Computed values

When four-coordinate F adjacent to Sr in HfO$_{2}$ (Δμ(O) = −1 eV) is calculated with r2SCAN (Freysoldt) (remark: Fermi level 2 eV below the conduction edge), the defect formation energy is 0.253 eV.